Calculated properties

tetragonal niobia [P41212, No. 92], (001)-oriented surface, on: cation by r²SCAN (remark: with the H2O split) => adsorption energy of H2O on a metal or metalloid ion -1.10 eV, adsorption energy of H2O on a metal or metalloid ion less that of NH3 0.02 eV
trigonal As2 Ni1 O6 [P-31m, No. 162], (0001)-oriented surface, on: cation by r2SCAN+U => adsorption energy of H2O on a metal or metalloid ion -1.31 eV, adsorption energy of NH3 on a metal or metalloid ion -1.58 eV, adsorption energy of H2O on a metal or metalloid ion less that of NH3 0.27 eV